First-principles data

compound, system, theory, remark, thermochemical threshold energy at 0 K [eV]
the gas-phase ion-pair formation e⁻ + Hf(NMe2)3(SMe) → Hf(NMe2)3⁺ + SMe⁻ + e⁻, -, r2SCAN-D4//ωB97X-D3(BJ), not checked against measurements, 7.52
the gas-phase dissociative electron attachment e⁻ + InMe3(SMe2) → InMe2(SMe2)⁻ (as loosely held pieces) + CH3, -, CCSD(T)//ωB97X-D3(BJ), not checked against measurements, 1.70
gas-phase dissociative electron attachment e⁻ + SePhCl → SePh⁻ + Cl, -, CCSD(T)//ωB97X-D3(BJ), not checked against measurements, 0.21
gas-phase dissociative electron attachment e⁻ + Pt(MeCp)Me2(NH2) → Pt(MeCp)Me(NH2)⁻ + CH3, -, r2SCAN-D4//ωB97X-D3(BJ), not checked against measurements, 0.43
the gas-phase dissociative ionization e⁻ + SnMe(NMe2)2 → SnMe(NMe2) + NMe2⁺ (rearranged) + 2 e⁻, -, PBE0-D3(BJ)//ωB97X-D3(BJ), not checked against measurements, 6.90
gas-phase dissociative electron attachment e⁻ + VH(OEt)3 → V(OEt)3⁻ + H, -, r2SCAN-D4//ωB97X-D3(BJ), not checked against measurements, 1.76
gas-phase dissociative ionization e⁻ + TeCl(OtBu) → Te(OtBu) + Cl⁺ + 2 e⁻, -, PBE0-D3(BJ)//ωB97X-D3(BJ), not checked against measurements, 15.74
gas-phase dissociative electron attachment e⁻ + Sn(vinyl)3 → Sn(vinyl)2 + C2H3⁻, -, CCSD(T)//ωB97X-D3(BJ), not checked against measurements, 1.20
gas-phase dissociative ionization e⁻ + LaH(NMe2)2 → LaH(NMe2) + NMe2⁺ (rearranged) + 2 e⁻, -, PBE0-D3(BJ)//ωB97X-D3(BJ), not checked against measurements, 9.33
the gas-phase dissociative ionization e⁻ + SiCl(NMe2)2 → SiCl(NMe2) + NMe2⁺ (rearranged) + 2 e⁻, -, ωB97M-V//ωB97X-D3(BJ), not checked against measurements, 7.55
gas-phase dissociative electron attachment e⁻ + YCl2(NMe2) → YCl2⁻ + NMe2, -, CCSD(T)//ωB97X-D3(BJ), not checked against measurements, 2.24
gas-phase dissociative ionization e⁻ + Si(OMe)3(dmp) → Si(OMe)2(dmp) + OCH3⁺ (rearranged) + 2 e⁻, dmp: 3-dimethylaminopropyl, B2GP-PLYP-D3(BJ)//ωB97X-D3(BJ), not checked against measurements, 12.27
gas-phase dissociative ionization e⁻ + TaCl4(hfac) → TaCl3(hfac) + Cl⁺ + 2 e⁻, hfac: hexafluoroacetylacetonato, PBE0-D3(BJ)//ωB97X-D3(BJ), not checked against measurements, 16.15
gas-phase dissociative electron attachment e⁻ + AsMe2(tBu) → AsMe(tBu)⁻ + CH3, -, r2SCAN-D4//ωB97X-D3(BJ), not checked against measurements, 1.74
gas-phase ion-pair formation e⁻ + RhCp(vtms)(CO) → Rh(vtms)(CO)⁺ (rearranged) + Cp⁻ + e⁻, vtms: vinyltrimethylsilane, PBE0-D3(BJ)//ωB97X-D3(BJ), not checked against measurements, 8.13
gas-phase dissociative ionization e⁻ + Sn(hmds)(OH) → Sn(hmds) + OH⁺ + 2 e⁻, hmds: bis(trimethylsilyl)amido, B2GP-PLYP-D3(BJ)//ωB97X-D3(BJ), not checked against measurements, 16.93
gas-phase ion-pair formation e⁻ + SbMe2(NHtBu) → SbMe2⁻ + NHtBu⁺ (rearranged) + e⁻, -, r2SCAN-D4//ωB97X-D3(BJ), not checked against measurements, 6.60
gas-phase ion-pair formation e⁻ + MgCp2(NH3) → MgCp(NH3)⁺ + Cp⁻ + e⁻, -, r2SCAN-D4//ωB97X-D3(BJ), not checked against measurements, 6.32
gas-phase dissociative ionization e⁻ + SeMe(NHtBu) → SeMe⁺ + NHtBu + 2 e⁻, -, PBE0-D3(BJ)//ωB97X-D3(BJ), not checked against measurements, 11.04
gas-phase dissociative ionization e⁻ + SnH2(NMe2) → SnH2 + NMe2⁺ (rearranged) + 2 e⁻, -, r2SCAN-D4//ωB97X-D3(BJ), not checked against measurements, 7.62
gas-phase dissociative electron attachment e⁻ + C2F5CH=CH2 → CH2CHCF2CF2⁻ (as loosely held pieces) + F, "parent molecule: 3,3,4,4,4-pentafluoro-1-butene", CCSD(T)//ωB97X-D3(BJ), not checked against measurements, 3.52
gas-phase dissociative ionization e⁻ + YCl2(NHtBu) → YCl2⁺ + NHtBu + 2 e⁻, -, B2GP-PLYP-D3(BJ)//ωB97X-D3(BJ), not checked against measurements, 10.74
gas-phase dissociative electron attachment e⁻ + MoO2(OiPr) → MoO2⁻ + OiPr, -, CCSD(T)//ωB97X-D3(BJ), not checked against measurements; some of this molecule's thresholds have a large triples correction, 2.64
the gas-phase dissociative ionization e⁻ + SePhCl → SeCl + Ph⁺ + 2 e⁻, -, CCSD(T)//ωB97X-D3(BJ), not checked against measurements, 11.38